Computed values

Within r²SCAN+D3(BJ), trigonal Sn₂PtS₃Se₃ (P3m1, #156) (+2.4% [0001] uniaxial strain) is found to have a unit cell dimension a of 3.695 angstrom, a c-axis lattice parameter of 17.86 angstrom, a D_calc of 6.020 g/cm^3, a mean NN distance of 2.562 angstrom, a shortest bond length from S to its first coordination sphere of 2.436 angstrom and a maximum first-shell bond length around sulfur of 2.585 angstrom.